First-principles data

We ran r²SCAN on FeTaO4 in Pnc2 and found that its mean field temperature is 370 K and its fastest magnon speed is 18 km/s.

When Al$_{2}$MnCr in P4mm is calculated with r²SCAN, the mean field temperature is 783 K and the Curie Weiss temperature is -1690 K.

We ran r²SCAN on V$_{2}$Y$_{2}$O$_{7}$ in P$\bar{1}$ and found that its mean field temperature is 316 K, its Curie Weiss temperature is 89 K, its magnon bandwidth is 846 meV, its spin wave stiffness is 31 meV Å² and its exchange stiffness is 0.16 pJ/m.

When In$_{2}$Co$_{2}$La$_{2}$C in C2/m is calculated with r²SCAN (remark: The state that began with all its spins parallel has lost its moments, and lies 5.2 meV per spin above this order in r2SCAN, which is far less than parallel spins do in the model. So its spins don't follow the model, and none of these values can be relied on), the mean field temperature is 204 K and the Curie Weiss temperature is -149 K.

When NbFeO$_{4}$ in C2/m is calculated with r²SCAN, the mean field temperature is 433 K, the Curie Weiss temperature is -489 K, the magnon bandwidth is 47 meV and the fastest magnon speed is 27 km/s. Measurements on NbFeO4 (monoclinic, P2/c) find a Curie-Weiss temperature of -122 K (fit above 60 K, minor α-Fe2O3 impurity, Curie-Weiss fit).

We ran r²SCAN on V$_{2}$MgO$_{4}$ in Cm and found that its mean field temperature is 297 K, its Curie Weiss temperature is -67 K, its magnon bandwidth is 97 meV, its fastest magnon speed is 6.3 km/s and its slowest magnon speed is 0.79 km/s. Experiment gives V2MgO4 (spinel, Fd-3m) a Curie-Weiss temperature of -600 K.

When Ti$_{3}$Mn$_{5}$CaSr$_{7}$O$_{24}$ in Cm is calculated with r²SCAN, the mean field temperature is 185 K and the Curie Weiss temperature is -258 K.

When Ba4Mn3TiO12 in R-3m is calculated with r²SCAN, the mean field temperature is 183 K.

We ran r²SCAN on MnCo$_{5}$Se$_{8}$ in F$\bar{4}$3m and found that its mean field temperature is 324 K, its Curie Weiss temperature is -131 K, its spin wave stiffness is 1030 meV Å² and its exchange stiffness is 3.2 pJ/m.

We ran r²SCAN on BiFeO4 in Cmmm and found that its mean field temperature is 302 K, its Curie Weiss temperature is -403 K and its fastest magnon speed is 18 km/s.

When AuPdRhV in P4mm is calculated with r²SCAN, the mean field temperature is 249 K and the Curie Weiss temperature is 223 K.

We ran r²SCAN on Al$_{3}$ZnTi$_{5}$ in P6$_{3}$/mcm and found that its mean field temperature is 122 K, its magnon bandwidth is 218 meV and its fastest magnon speed is 23 km/s.

When SrYB₂O₆ in R3̄, #148 is calculated with r²SCAN, the mean field temperature is 141 K, the Curie Weiss temperature is 141 K, the magnon bandwidth is 639 meV, the spin wave stiffness is 411 meV Å² and the exchange stiffness is 1.2 pJ/m.

When V3CrMn4 in P4/mmm is calculated with r²SCAN (remark: may be wrong, to judge by measurements), the mean field temperature is 3780 K, the Curie Weiss temperature is -6210 K, the magnon bandwidth is 890 meV, the spin wave stiffness is 15800 meV Å² and the exchange stiffness is 69 pJ/m.